crystal  space group  system  theory  remark  result  observed
Sr2CaTi2O7 (strontium calcium titanium oxide)  I4mm  +1.5% biaxial strain in the (100) plane  revPBE  -  hole conductivity effective mass (directional harmonic mean) 1.436 m₀  -
InGa5Al2Se8 (indium gallium aluminum selenide)  P3m1  -  PBE0@PBE  -  computed energy gap 2.24 eV  -
LuGa3O6 (lutetium gallium oxide)  Cm  -  MACE-MPA-0+D3(BJ) (machine-learned potential)  -  B0 138 GPa  -
Ge2SiN4  I-42d  -2% biaxial strain in the (001) plane  GGA-PBE  -  volume per atom 10.9 Å^3/atom  -
GeO2  C2  -  GGA-PBEsol  -  crystallographic density Dx 2.946 g/cm^3; unit cell dimension a 7.857 Å; lattice constant b 12.74 Å; c-axis length 5.164 Å; lattice angle β of the conventional cell 114.1 °  GeO2 (phase not stated): density 4.228 g/cm³ (given as specific gravity)
intermetallic FePtCdPb  P4mm  -  GGA-PBEsol  -  crystallographic density Dx 13.29 g/cm^3; avg. NN distance rNN 2.812 Å; unit cell dimension a 3.336 Å; c-axis length 6.407 Å; mean bond length between the Pt site and its 14 nearest neighbours 3.047 Å  -
HfTi2N3 (hafnium titanium nitride)  Immm  +2.4% uniaxial strain along [100]  GGA-PBE  -  largest Ti–ligand distance in the first coordination shell 2.230 Å; average strain perpendicular to the loading direction -0.553 %  -
WMoO6 (tungsten molybdenum oxide)  P4/mmm  -  SevenNet-l3i5 (machine-learned potential)  without LO-TO splitting  highest optical phonon frequency at Γ 930 cm^-1  -